nickel trialuminide (NiAl3) [R-3m, #166]
functional: DFT (PBEsol)
N(E) within ~0.2 eV of EF: 0.313 states/eV per atom

HfWN2 [P-6m2, #187], (11-20)-oriented surface, film thickness 7.3 Å
functional: DFT-LDA
N(E) within ~0.2 eV of EF: 0.549 states/eV per atom

rhodium (Rh), slab model of the (111) surface, around 9 angstroms thick, outermost rhodium swapped out for copper
functional: WC
N(E) within ~0.2 eV of EF: 1.253 states/eV per atom

Y3Au2, slab model of the (100) surface, thickness: approx. 8 Å
functional: DFT (PBE)
N(E) within ~0.2 eV of EF: 1.169 states/eV per atom

CeFeNiSi [Cmcm, #63]
functional: DFT (PBE)
remark: doubtful
N(E) within ~0.2 eV of EF: 1.363 states/eV per atom
near-EF spin polarization: 35.81 %

alpha-Sr2VO4 [I4/mmm], (001) surface, 12.6 Å film
functional: DFT (PBEsol)
N(E) within ~0.2 eV of EF: 0.357 states/eV per atom
near-EF spin polarization: 83.04 %
maximum atom-resolved spin moment: 0.691 Bohr magnetons

CaMnFeP2 [I-4m2], (100) surface, 7.6 Å film
functional: DFT (PBE)
remark: doubtful
N(E) within ~0.2 eV of EF: 1.105 states/eV per atom

WMoSi4 [C2/m, #12], (100)-oriented surface, film thickness 15.6 Å
functional: RPBE
N(E) within ~0.2 eV of EF: 0.274 states/eV per atom

NiPt [R-3m, #166], (10-10)-oriented surface, film thickness 3.9 Å
functional: DFT (PBE)
N(E) within ~0.2 eV of EF: 1.785 states/eV per atom
near-EF spin polarization: -60.26 %
maximum atom-resolved spin moment: 1.001 Bohr magnetons

LaIrSi3 [I4mm, #107], (100)-oriented surface, film thickness 8.5 Å
functional: DFT (PBEsol)
N(E) within ~0.2 eV of EF: 0.479 states/eV per atom

europium hexaboride (EuB6) [Pm-3m, #221], (110)-oriented surface, film thickness 5.8 Å
functional: r2SCAN+rVV10
remark: doubtful
N(E) within ~0.2 eV of EF: 0.414 states/eV per atom
near-EF spin polarization: 62.79 %

yttrium monochloride (YCl) [R-3m, #166], atomically thin sheet, thickness of 3 layers
functional: DFT-LDA
N(E) within ~0.2 eV of EF: 1.502 states/eV per atom

Cu3Sn [P6_3/mmc, #194], (0001)-oriented surface, film thickness 6.4 Å
functional: r2SCAN meta-GGA
N(E) within ~0.2 eV of EF: 0.385 states/eV per atom

YPbPSe [P4/mmm, #123]
functional: DFT (PBE)
N(E) within ~0.2 eV of EF: 0.041 states/eV per atom

hcp indium, (0001)-oriented surface, film thickness 15.8 Å
functional: DFT-LDA
N(E) within ~0.2 eV of EF: 0.480 states/eV per atom

Nb2C, (100) film, about 11 Å thick, with Ta for the outermost Nb
functional: DFT (PBEsol)
N(E) within ~0.2 eV of EF: 0.827 states/eV per atom